With SCAN, we obtain for orthorhombic Hf2SiRuN4 (Pmmm) (remark: doubtful) a mean atomic volume of 10.4 Å3/atom. With DFT-PBE, we obtain for NbCrAl (Amm2) a total magnetic moment per atom of 0.00 μB/atom.